Computed values

| formula | space group | case | functional | calculated smallest direct gap [eV] |
|---|---|---|---|---|
| CuZn2GaS4 | I-42m | +1% uniaxial strain along [001] | PBE+rVV10L | 1.347 |